{"compound": "AFI-structured SiO2 at a temperature of 355 K and a pressure of 1 bar", "system": "SF6 alone", "method": "VASP (PBE-D3)", "heat of adsorption [kJ/mol]": 38.6, "barrier through the crystal [RT]": 0.753}